Computed values

TM gives Ni3AgCuGa3 (space group Pmm2) (remark: doubtful: the cell isn't fully relaxed) an E_f of -0.16 eV per atom.
DFT (r2SCAN) predicts that Sn3Pt2Te10 (space group P-3m1) (remark: doubtful: it includes the strain energy of another functional's geometry) has an E_f of -0.26 eV per atom.
BEEF-vdW predicts that HfPdCo (space group I4mm) has an E_f of -0.39 eV per atom.
DFT (r2SCAN) predicts that ZrTa2Ti3Ge2Si (space group Amm2) has an E_f of -0.68 eV per atom.
DFT (LDA) gives PtV2Te6 (space group C2/m) (remark: doubtful: it includes the strain energy of another functional's geometry) an E_f of -0.35 eV per atom.
DFT (LDA) gives WOBr2I2 (space group P-1) (ordered P-1 structure with 57% unlike-atom pairs) (remark: doubtful: it includes the strain energy of another functional's geometry) an E_f of -1.24 eV per atom.
revTPSS gives Sn2Si7C (space group R3m) (remark: doubtful: it includes the strain energy of another functional's geometry) an E_f of 0.22 eV per atom.
hybrid DFT (HSE06) gives cubic perovskite BaSiO3 (space group Pm-3m) (remark: doubtful: two programs disagree under PBEsol) an E_f of -2.61 eV per atom. When BaSiO3 (P212121) is measured, the formation enthalpy is -1610 kJ/mol.
DFT (PBEsol) predicts that Na2SiS3 (space group C2/m) has an E_f of -1.00 eV per atom.
LAK gives Sr2Ni4Mg3Zn3 (space group Cmmm) (remark: doubtful: it includes the strain energy of another functional's geometry) an E_f of -0.07 eV per atom.
r²SCAN+SOC gives Sc3Ir2Mg3 (space group P-62m) an E_f of -0.54 eV per atom.
DFT (r2SCAN) predicts that InAl3AsSb3 (space group Pmm2) has an E_f of -0.30 eV per atom.
DFT (LDA) predicts that Pb4SSe2Te (space group Cccm) has an E_f of -0.50 eV per atom.
WC predicts that NbPt5Pd2 (space group I4/mmm) (remark: doubtful: it includes the strain energy of another functional's geometry) has an E_f of -0.41 eV per atom.
PET-OMat-S (machine-learned potential) gives ZrSi5Ge6 (space group C222) an E_f of 0.17 eV per atom.
DFT (r2SCAN) gives V3SiO (space group Cmcm) an E_f of -1.09 eV per atom.
WC predicts that HgMoO4 (space group P2/c) (remark: doubtful: it includes the strain energy of another functional's geometry) has an E_f of -1.45 eV per atom.
WC predicts that Cu7Fe (space group Fm-3m) (remark: not the ground state; doubtful: it includes the strain energy of another functional's geometry) has an E_f of 0.12 eV per atom.
MS-PBEl predicts that TaCr3Al2C2 (space group P3m1) has an E_f of -0.11 eV per atom.
MACE-MPA-0 (machine-learned potential) gives Zr3TaC2 (space group P-3m1) an E_f of -0.60 eV per atom.
SOGGA gives NaSnCl3 (space group Pm) an E_f of -1.30 eV per atom.
AM05 predicts that AgLiAl2Te4 (space group I-4) has an E_f of -0.46 eV per atom.
vdW-DF2 gives VTe2 (space group P-6m2) (spins ferromagnetic) (remark: doubtful: it includes the strain energy of another functional's geometry) an E_f of -0.11 eV per atom.
DFT (PBEsol) gives Ca4Hf3RuO12 (space group P4/mmm) an E_f of -2.95 eV per atom.